Calculated properties

crystal  space group  theory  result
indium oxide hydroxide  Pmn2₁  r2SCAN  compression modulus 133 GPa
Rb₂PaMoO₆  I4/mmm  r2SCAN  energy separation to the next valence band of the same spin 1.87 eV
La₂Rh₃IrGa₄  P4̄m2  r2SCAN  abs. cross section per particle volume (small sphere in water, 400–700 nm) 16 μm²/μm³; abs. cross section per particle volume (small sphere in water, 700–1350 nm) 5.1 μm²/μm³
ScSe₂  P1̄  r2SCAN+rVV10  slope of Eg versus pressure -119 meV/GPa; computed change in band gap per unit volumetric strain 3.58 eV; computed volume deformation potential of the minimum direct band gap 2.56 eV; bulk modulus 30.1 GPa
Ba3MoO6  R-3  r2SCAN  V/N 18.4 Å3/atom
Sr₂CoScPO₃  P4/nmm  HSE06  computed band gap 0.00 eV
Hf2Ir3Al  P63/mmc  r2SCAN  DOS(EF) (with SOC) 0.67 per eV per atom; cohesive energy per atom with spin-orbit coupling (SOC) 6.78 eV atom⁻¹
YRuGe₂  Immm  r2SCAN  real permittivity ε′ at 633 nm 1.6; imaginary dielectric function ε2(633 nm) 14